Simulation summary

Calculations on the (110) facet of ordered RbCl0.5I0.5 [P4/mmm] (8.8 Å thick film) with PET-OMat-S+D3(BJ) (machine-learned potential) yield a γ_surf of 0.22 J/m².
Calculations on the (11-20) surface of PtNi2CuAl6 [P3m1] (6.1 Å film) with PBEsol yield a γ_surf of 1.64 J/m².
Calculations on the (001) surface of CuS2 [Pa-3] (8.6 Å film) with PET-OMAD-S (machine-learned potential) yield a γ_surf of 0.27 J/m².
Calculations on the (110) facet of zinc-blende cadmium selenide [F-43m] (11.0 Å thick film) with MS2 (remark: doubtful: it includes the strain energy of another functional's geometry) yield a γ_surf of 0.33 J/m².
With WC, we obtain for the (010) surface of CrVP2 [Imm2] (9.4 Å film) (remark: doubtful: it includes the strain energy of another functional's geometry) a γ_surf of 2.84 J/m².
Experimentally, SiO2 (quartz, P3121) has a mean surface energy of 0.78 J/m² (powder). With PBEsol, we obtain for the (0001) facet of α-quartz silica (7.4 Å thick film) (remark: doubtful: it includes the strain energy of another functional's geometry) a γ_surf of 2.35 J/m².
With PW91, we obtain for the (110) facet of ordered Hf0.5Ti0.5O2 [I4_1md] (9.4 Å thick film) (remark: doubtful: it includes the strain energy of another functional's geometry) a γ_surf of 0.97 J/m².
With PBE, we obtain for the (100) facet of rammelsbergite (nickel diarsenide) (4.7 Å thick film) a γ_surf of 1.30 J/m².
Calculations on the (110) surface of β-Y2Si2O7 [C2/m] (16.3 Å film) with MACE-MPA-0+D3(BJ) (machine-learned potential) yield a γ_surf of 1.25 J/m².
Calculations on the (100) facet of TaVO5 [Pmn2_1] (9.4 Å thick film) with revPBE (remark: doubtful: it includes the strain energy of another functional's geometry) yield a γ_surf of 0.50 J/m².
With PET-MAD-S 1.6 (machine-learned potential), we obtain for the (11-20) facet of InGaAlP3 [P3m1] (7.9 Å thick film) a γ_surf of 0.80 J/m².
Calculations on the (11-20) facet of Y2SSe2 [P-6m2] (6.6 Å thick film) with PBE yield a γ_surf of 0.66 J/m².
With rigid-ion Morse (force field), we obtain for the (001) surface of TiSiO4 [P2/c] (6.7 Å film) a γ_surf of 1.38 J/m².
With PBEsol, we obtain for the (11-20) facet of ordered In0.5Al0.5As0.5Sb0.5 [R3m] (4.4 Å thick film) (remark: doubtful: it includes the strain energy of another functional's geometry) a γ_surf of 0.49 J/m².
Calculations on the (110) facet of ordered Zr0.5Ti0.5O2 [Pmc2_1] (7.1 Å thick film) with rigid-ion Morse (force field) yield a γ_surf of 0.82 J/m².
Calculations on the (010) surface of FeCoNi [Imm2] (8.8 Å film) with PBEsol yield a γ_surf of 2.82 J/m².
Calculations on the (101) surface of CuO [P42/mmc] (7.6 Å film) with CHGNet 0.3.0 (machine-learned potential) yield a γ_surf of 0.49 J/m².
With PBEsol, we obtain for the (10-10) facet of zincite (zinc oxide) (11.2 Å thick film) a γ_surf of 1.00 J/m².
With r²SCAN, we obtain for the (110) facet of NaCl-type tin selenide (19.2 Å thick film) (remark: doubtful: it includes the strain energy of another functional's geometry) a γ_surf of 0.32 J/m².
With CHGNet 0.3.0 (machine-learned potential), we obtain for the (11-20) facet of CsNdTe2 [R-3m] (4.6 Å thick film) (remark: not the ground state) a γ_surf of 0.27 J/m².
Calculations on the (100) facet of FeB-type hafnium monosilicide (3.4 Å thick film) with r²SCAN (remark: doubtful: it includes the strain energy of another functional's geometry) yield a γ_surf of 2.53 J/m².
Calculations on the (110) surface of zinc-blende AlP [F-43m] (11.7 Å film) with MS2 (remark: doubtful: it includes the strain energy of another functional's geometry) yield a γ_surf of 1.06 J/m².
Calculations on the (110) facet of Nb2Cr2CN [P4mm] (6.4 Å thick film) with PBE (remark: doubtful: it includes the strain energy of another functional's geometry) yield a γ_surf of 2.00 J/m².
With PET-OMAD-S (machine-learned potential), we obtain for the (010) facet of Ti6C5N [C2/m] (13.5 Å thick film) a γ_surf of 4.01 J/m².